First-principles data

A surface Hf atom (bonded to 5 O; 0.9 Å below the surface's top heavy atom; one of 4 alike) of bare monoclinic HfO2(001) was studied in r2SCAN on r2SCAN+rVV10 geometries (remark: the surface is metastable, as it has a lower form), where its net Bader charge of the hafnium atom in the ground state equals 2.57 e and its Q$_{Bader}$ of Hf (final state, incl. core-hole charge) equals 2.70 e.